Calculated properties

formula & space group & method & remark & lowest photon energy with direct absorption coefficient α$_{dir}$ ≥ 1 μm⁻¹ [eV] & computed optical absorption onset relative to E$_{g}$ [eV] & lowest photon energy with direct absorption coefficient α$_{dir}$ ≥ 10 μm⁻¹ [eV] & α$_{direct}$ at λ = 589 nm [per μm] & ideal solar cell efficiency η (thickness L = 0.5 μm, direct absorption) [%] \\
\hline
WAs2O8 & C2/m & r2SCAN+rVV10 shifted to the HSE06 gap & - & 4.50 & 0.37 & 5.18 & 0.00 & 0.0 \\
Na$_{3}$CeAc$_{2}$Se$_{6}$ & C2/m, no. 12 & r2SCAN+rVV10 shifted to the HSE06 gap & - & 4.75 & 1.74 & 5.20 & 0.00 & 0.6 \\
PbYInBr$_{6}$ & P$\bar{3}$1c, no. 163 & r2SCAN shifted to the HSE06 gap + SOC & - & 3.07 & 0.01 & 3.34 & 0.00 & 3.6 \\
Na4Pm3TbS8 & R-3m & r2SCAN shifted to the HSE06 gap & 4f levels left out & 3.73 & 0.64 & 3.81 & 0.00 & 0.5 \\
terbium bromide & P6$_{3}$/mmc, no. 194 & r2SCAN+rVV10 shifted to the HSE06 gap & 4f levels left out & 4.08 & 0.45 & 4.72 & 0.00 & 0.0 \\
Ba3SiO3(PO4)(OH) & C2 & r2SCAN shifted to the HSE06 gap & - & 7.04 & 0.19 & 7.42 & 0.00 & 0.0 \\
ZnCrSi$_{4}$O$_{10}$ & P4/ncc, no. 130 & r2SCAN+U shifted to the HSE06 gap & - & 4.81 & 0.38 & 6.50 & 0.00 & 0.0 \\
Cu$_{2}$ZnF$_{8}$ & P2$_{1}$/c, no. 14 & r2SCAN shifted to the HSE06 gap & - & 3.27 & 0.17 & 3.69 & 0.00 & 2.4 \\
Bi2MgO4 & P42/mbc & r2SCAN shifted to the HSE06 gap & - & 3.71 & 0.31 & 3.91 & 0.00 & 0.6 \\
RbNpTaO6 & Imma & r2SCAN shifted to the HSE06 gap & - & 3.94 & 0.51 & 4.19 & 0.00 & 0.2 \\
Na2LiCuO2 & P42/mnm & r2SCAN shifted to the HSE06 gap & - & 4.18 & 0.47 & 4.93 & 0.00 & 0.0 \\
Cs$_{2}$CdHfS$_{4}$ & Fddd, no. 70 & r2SCAN+rVV10 shifted to the HSE06 gap & - & 4.55 & 0.56 & 4.69 & 0.00 & 0.0 \\
Li$_{4}$ZrF$_{8}$ & Pnma, no. 62 & r2SCAN shifted to the HSE06 gap & - & 8.76 & 0.24 & 9.12 & 0.00 & 0.0 \\
nickel(II) dicyanamide & P4$_{2}$/mnm, no. 136 & r2SCAN shifted to the HSE06 gap & - & 5.07 & 0.73 & 5.37 & 0.00 & 0.0 \\
lead borophosphate & P3$_{1}$21, no. 152 & r2SCAN shifted to the HSE06 gap & - & 6.19 & 0.13 & 6.45 & 0.00 & 0.0 \\
C9H14BrCl3 & P-1 & r2SCAN+rVV10 shifted to the HSE06 gap & - & 5.60 & 0.06 & 6.66 & 0.00 & 0.0 \\
ZnNiSnO(PO$_{4}$)$_{2}$ & Pnma, no. 62 & r2SCAN+U shifted to the HSE06 gap & - & 5.73 & 1.43 & 6.31 & 0.00 & 0.0 \\
NaBiWO4(SeO4) & I-4 & r2SCAN shifted to the HSE06 gap + SOC & - & 4.45 & 0.14 & 4.48 & 0.00 & 0.0 \\
Rb$_{3}$PuO$_{4}$(OH)$_{2}$·H$_{2}$O & P2$_{1}$/c, no. 14 & r2SCAN shifted to the HSE06 gap & - & 4.11 & 0.38 & 4.22 & 0.00 & 0.0 \\
K4PaNp3O12 & C2/m & r2SCAN shifted to the HSE06 gap & - & 3.22 & 0.21 & 3.25 & 0.00 & 2.8 \\
Tl$_{2}$GeTe$_{3}$O$_{12}$ & R$\bar{3}$m, no. 166 & r2SCAN shifted to the HSE06 gap & - & 3.77 & 1.08 & 4.44 & 0.00 & 0.4 \\
GaTeCl & Pnnm, no. 58 & r2SCAN+rVV10 shifted to the HSE06 gap & - & 3.18 & 0.15 & 3.59 & 0.00 & 2.8 \\
C$_{24}$H$_{20}$N$_{4}$O$_{4}$ & P$\bar{1}$, no. 2 & r2SCAN+rVV10 shifted to the HSE06 gap & - & 3.16 & 0.04 & 3.23 & 0.00 & 2.9 \\
CaEuAl$_{3}$O$_{7}$ & P2$_{1}$, no. 4 & r2SCAN shifted to the HSE06 gap & - & 3.24 & 0.02 & 3.33 & 0.00 & 2.6 \\
Cs3CoO3 & Cmcm & r2SCAN+U+rVV10 shifted to the HSE06 gap & - & 4.10 & 0.57 & 4.15 & 0.00 & 0.2 \\
Cs$_{3}$CaGe$_{2}$Cl$_{9}$ & P$\bar{3}$m1, no. 164 & r2SCAN+rVV10 shifted to the HSE06 gap & - & 3.39 & 0.07 & 3.67 & 0.00 & 1.8 \\
BaSrMgS$_{3}$ & Pnma, no. 62 & r2SCAN+rVV10 shifted to the HSE06 gap & - & 3.68 & 0.38 & 4.53 & 0.00 & 0.5 \\
6H-CdI2 & P3m1 & r2SCAN+rVV10 shifted to the HSE06 gap & - & 3.67 & 0.46 & 3.95 & 0.00 & 0.7 \\
CsAg$_{2}$Br$_{2}$F & P2$_{1}$/m, no. 11 & r2SCAN+rVV10 shifted to the HSE06 gap & - & 3.49 & 0.76 & 4.50 & 0.00 & 1.7 \\
C$_{12}$H$_{12}$Br$_{4}$O$_{2}$ & C2/c, no. 15 & r2SCAN+rVV10 shifted to the HSE06 gap & - & 4.48 & 0.10 & 5.05 & 0.00 & 0.0 \\
C$_{10}$H$_{8}$ClNO & P$\bar{1}$, no. 2 & r2SCAN+rVV10 shifted to the HSE06 gap & - & 3.94 & 0.05 & 3.96 & 0.00 & 0.1 \\
LiSn$_{2}$BrCl$_{4}$ & C2/m, no. 12 & r2SCAN+rVV10 shifted to the HSE06 gap & - & 3.48 & 0.05 & 3.87 & 0.00 & 1.4 \\